Computed values

PBEsol+U+V predicts that LiMnFe2O4 (space group P-1) (element: Fe) has an average Hubbard interaction ⟨U⟩ by the linear-response (LR) method of 6.18 eV, a linear-response inter-site V averaged over the ligands of 0.80 eV and a d-projected weight at the valence-band maximum (VBM) within PBEsol+U+V of 31 %.